First-principles data

crystal & symmetry & theory & remark & relative energy vs. the Pmn21 polymorph [meV per atom] \\
\hline
CdHgSe2 & R3m & PBE & doubtful: it includes the strain energy of another functional's geometry & -1.04 \\